{"formula": "the aqueous equilibrium [TiO(C3H2O4)(H2O)3] ⇌ [Ti(C3H2O4)(OH)3(H2O)]⁻ + H⁺", "case": "ligand, in any protonation state: malonate", "xc": "ωB97M-V/C-PCM//B3LYP-D4 with no outer waters and a literature proton hydration energy", "remark": "the same calculation in ωB97M-V/SMD missed its lab check", "pKa value at 25 °C": -2.1}
{"formula": "loss of H⁺ from [MoO3F(H2O)2]⁻ to give [MoO3F(OH)(H2O)]²⁻ in aqueous solution", "xc": "ωB97M-V/SMD//B3LYP-D4 with 12 explicit outer waters", "remark": "this method missed its lab check; the method's mean absolute error on like measurements is 1.6 log units", "pKa value at 25 °C": 8.7, "standard reaction Gibbs energy at 25 °C [kJ mol⁻¹]": 49.9}
{"formula": "the aqueous equilibrium C6H19N4⁺ ⇌ C6H18N4 + H⁺", "case": "ligand, in any protonation state: triethylenetetramine", "xc": "ωB97M-V/SMD//B3LYP-D4 with 12 explicit outer waters", "remark": "the method's mean absolute error on like measurements is 1.1 log units", "pKa value at 25 °C": 10.2, "standard reaction Gibbs energy at 25 °C [kJ mol⁻¹]": 58.2}
{"formula": "acid dissociation [ZrF3(OH)(H2O)4] ⇌ [ZrF3(OH)2(H2O)]⁻ + H⁺ + 2 H2O in water", "xc": "PBE0-D3(BJ)/SMD//B3LYP-D4 with no outer waters and a literature proton hydration energy", "remark": "the same calculation in ωB97M-V/SMD missed its lab check; the method's mean absolute error on like measurements is 4.1 log units", "pKa value at 25 °C": 0.2}
{"formula": "aqueous equilibrium [Ti(H2O)7]⁴⁺ ⇌ [Ti(OH)(H2O)5]³⁺ + H2O + H⁺", "xc": "r2SCAN-D4/SMD//B3LYP-D4 with 12 explicit outer waters", "remark": "the same calculation in ωB97M-V/SMD missed its lab check; the method's mean absolute error on like measurements is 2.6 log units", "pKa value at 25 °C": -14.1}
{"formula": "acid dissociation [Ce(OH)(H2O)7]²⁺ ⇌ [Ce(OH)2(H2O)5]⁺ + H2O + H⁺ in water", "xc": "PBE0-D3(BJ)/SMD//B3LYP-D4 with no outer waters and a literature proton hydration energy", "remark": "the same calculation in ωB97M-V/SMD missed its lab check; the method's mean absolute error on like measurements is 4.1 log units", "pKa value at 25 °C": 10.5}
{"formula": "aqueous acid–base equilibrium [SiF3(OH)(H2O)] ⇌ H⁺ + [SiF3(OH)2]⁻", "xc": "ωB97M-V/SMD//B3LYP-D4 with no outer waters and a literature proton hydration energy", "remark": "this method missed its lab check; the method's mean absolute error on like measurements is 4.1 log units", "pKa value at 25 °C": -4.2, "standard reaction Gibbs energy at 25 °C [kJ mol⁻¹]": -23.8}
{"formula": "C7H6N2(aq) ⇌ H⁺(aq) + C7H5N2⁻(aq)", "case": "ligand, in any protonation state: benzimidazole", "xc": "r2SCAN-D4/SMD//B3LYP-D4 with 12 explicit outer waters", "remark": "the method's mean absolute error on like measurements is 2.0 log units", "pKa value at 25 °C": 10.8}
{"formula": "the aqueous equilibrium [Co(H2PO4)(H2O)5]⁺ ⇌ [Co(HPO4)(H2O)5] + H⁺", "case": "ligand, in any protonation state: phosphate", "xc": "PBE0-D3(BJ)/SMD//B3LYP-D4 with 12 explicit outer waters", "remark": "the same calculation in ωB97M-V/SMD missed its lab check; the method's mean absolute error on like measurements is 2.2 log units", "pKa value at 25 °C": 1.9}
{"formula": "the aqueous equilibrium [Hg(H2O)6]²⁺ ⇌ [Hg(OH)(H2O)3]⁺ + 2 H2O + H⁺", "xc": "PBE0-D3(BJ)/SMD//B3LYP-D4 with 12 explicit outer waters", "remark": "the same calculation in ωB97M-V/SMD missed its lab check; the method's mean absolute error on like measurements is 2.2 log units", "pKa value at 25 °C": -0.6}
{"formula": "deprotonation of [TeO(OH)2(H2O)] in water to give [TeO2(OH)]⁻, H2O and H⁺", "xc": "r2SCAN-D4/SMD//B3LYP-D4 with no outer waters and a literature proton hydration energy", "remark": "the same calculation in ωB97M-V/SMD missed its lab check; the method's mean absolute error on like measurements is 4.0 log units", "pKa value at 25 °C": 7.9}
{"formula": "the aqueous equilibrium [TaCl2(OH)3(H2O)] ⇌ [TaCl2(OH)4]⁻ + H⁺", "xc": "LC-ωPBE-D3(BJ)/SMD//B3LYP-D4 with no outer waters and a literature proton hydration energy", "remark": "the same calculation in ωB97M-V/SMD missed its lab check; the method's mean absolute error on like measurements is 4.1 log units", "pKa value at 25 °C": 1.6}
{"formula": "the aqueous equilibrium [SbF2(OH)(H2O)2] ⇌ [SbF2(OH)2]⁻ + H2O + H⁺", "xc": "ωB97M-V/C-PCM//B3LYP-D4 with no outer waters and a literature proton hydration energy", "remark": "the same calculation in ωB97M-V/SMD missed its lab check", "pKa value at 25 °C": 2.2}
{"formula": "acid–base equilibrium [Ru(NH3)5(H2O)]²⁺ ⇌ H⁺ + [Ru(NH3)5(OH)]⁺ in aqueous medium", "xc": "ωB97M-V/SMD//B3LYP-D4 with no outer waters and a literature proton hydration energy", "remark": "this method missed its lab check; the method's mean absolute error on like measurements is 4.1 log units", "pKa value at 25 °C": 13.9, "standard reaction Gibbs energy at 25 °C [kJ mol⁻¹]": 79.1}
{"formula": "acid–base equilibrium [Al(C4H5O6)(H2O)4]²⁺ ⇌ H⁺ + [Al(C4H4O6)(H2O)4]⁺ in aqueous medium", "case": "ligand, in any protonation state: L-tartrate", "xc": "PBE0-D3(BJ)/SMD//B3LYP-D4 with 12 explicit outer waters", "remark": "the same calculation in ωB97M-V/SMD missed its lab check; the method's mean absolute error on like measurements is 2.2 log units", "pKa value at 25 °C": -0.8}
{"formula": "aqueous acid–base equilibrium [SnF3(OH)(H2O)2] ⇌ H⁺ + [SnF3(OH)2(H2O)]⁻", "xc": "DLPNO-CCSD(T)/CBS//B3LYP-D4 plus ωB97M-V/SMD solvation with no outer waters and a literature proton hydration energy", "remark": "the same calculation in ωB97M-V/SMD missed its lab check; the method's mean absolute error on like measurements is 4.4 log units", "pKa value at 25 °C": 1.1}